First-principles data

Within AM05, tetragonal VTiO4 (I-4m2, tetragonal) is found to have a density of states within about 0.4 eV of the Fermi level of 0.450 states/eV per atom, a spin polarisation near the Fermi level of 82.43 % and a largest spin moment on one atom of 0.903 μB.

Se substituting for S in TaNbS8 (P422) (6.25% Se) was studied in PBEsol, where its density of states within about 0.4 eV of the Fermi level equals 0.234 states/eV per atom.

A S substitutional on Te in trigonal NiTeSe (P3m1, trigonal) (1/9 substitution) was studied in LDA, where its density of states within about 0.4 eV of the Fermi level equals 0.485 states/eV per atom.

PbSiGe2 (R3m) was studied in WC, where its density of states within about 0.4 eV of the Fermi level equals 0.186 states/eV per atom.

trigonal Au2Li (P-3m1, trigonal) (+1.2% biaxial epitaxial strain on (0001), i.e. {111} referred to the cubic parent cell) was studied in PBE+D3(BJ) (remark: doubtful), where its density of states within about 0.4 eV of the Fermi level equals 0.227 states/eV per atom.

Within PBEsol, triclinic InPd2Sr2 (P-1, triclinic) is found to have a density of states within about 0.4 eV of the Fermi level of 0.468 states/eV per atom.

Within r2SCAN, P substituting for N in TaWN2 (P-6m2) (1 in 18) is found to have a density of states within about 0.4 eV of the Fermi level of 0.373 states/eV per atom.

A neutral Ga-on-Hf antisite (13-fold site) in Hf6FeGa2 (P-62m) (27-atom cell) was studied in LDA, where its density of states within about 0.4 eV of the Fermi level equals 0.926 states/eV per atom.